1. BaLaS$_2$Br [P4/nmm, #129]: PET-MAD-S 1.6 (machine-learned potential) modulus of rigidity (Hill average) 17.81 GPa, VRH-averaged elastic modulus E 45.51 GPa, elastic tensor component C$_{11}$ 55.05 GPa, elastic tensor component C$_{12}$ 28.62 GPa, elastic tensor component C$_{13}$ 18.84 GPa, elastic tensor component C$_{33}$ 64.62 GPa
2. InYGa [P$\bar{6}$2m, #189]: PET-MAD-S 1.6 (machine-learned potential) modulus of rigidity (Hill average) 27.82 GPa, VRH-averaged elastic modulus E 72.41 GPa, elastic tensor component C$_{11}$ 97.35 GPa, elastic tensor component C$_{12}$ 40.63 GPa, elastic tensor component C$_{13}$ 47.17 GPa, elastic tensor component C$_{33}$ 82.69 GPa
3. HfTiMo$_2$O$_{10}$ [P$\bar{1}$, #2]: MACE-MPA-0 (machine-learned potential) modulus of rigidity (Hill average) 32.11 GPa, VRH-averaged elastic modulus E 77.86 GPa, isotropic Poisson ratio (VRH) 0.213, longitudinal wave velocity of the polycrystalline aggregate 4.551 km s⁻¹, transverse acoustic velocity v$_T$ in polycrystalline form 2.749 km s⁻¹, Θ$_D$ (elastic) 358.0 K
4. CoPt2Pd5 [I4/mmm]: MACE-MPA-0 (machine-learned potential) modulus of rigidity (Hill average) 65.96 GPa, VRH-averaged elastic modulus E 177.0 GPa, elastic tensor component C$_{11}$ 238.1 GPa, elastic tensor component C$_{12}$ 166.3 GPa, elastic tensor component C$_{13}$ 157.5 GPa, elastic tensor component C$_{33}$ 234.5 GPa